Al3PtTi2 in Cmmm by LDA => electronic DOS in a window of about ±0.2 eV centered on the Fermi energy 0.677 states/eV per atom
TaIr2Cu in I4/mmm, +0.8% biaxial strain in the (001) plane by BLYP => V/N 15.6 Å³ per atom
TaTiCN in R-3m by N12 => electronic DOS in a window of about ±0.2 eV centered on the Fermi energy 0.352 states/eV per atom
PtBa2H4 in I4/mmm by r2SCAN (remark: doubtful) => hole conductivity effective mass (directional harmonic mean) 1.163 m0
Ca6La3SrBa2 in I4mm by vdW-DF3-opt1 => electronic DOS in a window of about ±0.4 eV centered on the Fermi energy 1.456 states/eV per atom
ZrSeTe in C2/m, uniaxial strain ∥ [100]: -0.8% by r2SCAN+rVV10 => electronic DOS in a window of about ±0.2 eV centered on the Fermi energy 0.080 states/eV per atom, energy relative to the unstrained structure 0.159 meV/atom, uniaxial stress σ (positive in tension) -0.247 GPa
GaScO3 in R32 by LDA (VWN) => electron effective mass 0.46 m0
In5P3Sb2 in I-4m2 by PBEsol => minimum optical phonon frequency ω_min at the Γ point (imaginary modes negative) 30.38 cm^-1, lattice thermal conductivity at 300 K, averaged over x, y and z 7.909 W m⁻¹ K⁻¹, basal-plane (⊥ c) lattice thermal conductivity at T = 300 K 9.546 W m⁻¹ K⁻¹, average lattice thermal conductivity of the isotopically pure crystal at 300 K 7.934 W m⁻¹ K⁻¹